Calculated properties

compound	theory	remark	result
P-3m1 ZrSe2(0001) on R3m MoS2(0001)	r2SCAN+rVV10 with HSE06 band edges	-	valence band lineup (ZrSe2 measured from MoS2) 0.01 eV; conduction band lineup (ZrSe2 measured from MoS2) -0.56 eV
F-43m CuBr(110) on P-4m2 InGaAs2(112) [zincblende (110)]	r2SCAN+rVV10 with dielectric-dependent hybrid r2SCAN band edges	not checked against measurements	valence band lineup (CuBr measured from InGaAs2) -0.79 eV; conduction band lineup (CuBr measured from InGaAs2) 1.30 eV
tetragonal Sr4P2O(001)/tetragonal Zr3GeO8(001) interface	r2SCAN+rVV10 with HSE06 band edges	-	valence band lineup (Sr4P2O measured from Zr3GeO8) 2.78 eV; conduction band lineup (Sr4P2O measured from Zr3GeO8) -1.02 eV
I-42d CuAlTe2(001) on F-43m GaSb(100), fit 2	HSE06	not checked against measurements	valence band lineup (CuAlTe2 measured from GaSb) -0.28 eV; conduction band lineup (CuAlTe2 measured from GaSb) 1.18 eV
cubic ZnSe(100)/tetragonal InGaAs2(001) [zincblende (100)] interface, fit 3	r2SCAN+rVV10 with HSE06 band edges	not checked against measurements	valence band lineup (ZnSe measured from InGaAs2) -0.62 eV; conduction band lineup (ZnSe measured from InGaAs2) 1.16 eV
tetragonal InGaP2(001) [zincblende (100)]/cubic GaP(100) interface, fit 2	r2SCAN+rVV10 with HSE06 band edges	not checked against measurements	valence band lineup (InGaP2 measured from GaP) 0.11 eV; conduction band lineup (InGaP2 measured from GaP) -0.32 eV
tetragonal Si3Ge(112) [diamond structure (110)]/tetragonal AlGaAs2(112) [zincblende (110)] interface	r2SCAN+rVV10 with HSE06 band edges	not checked against measurements	valence band lineup (Si3Ge measured from AlGaAs2) 0.33 eV; conduction band lineup (Si3Ge measured from AlGaAs2) -0.59 eV
hexagonal AgAlO2(10-10)/tetragonal Ga2AsP(100) [zincblende (110)] interface	r2SCAN+rVV10 with HSE06 band edges	-	valence band lineup (AgAlO2 measured from Ga2AsP) -2.13 eV; conduction band lineup (AgAlO2 measured from Ga2AsP) -1.01 eV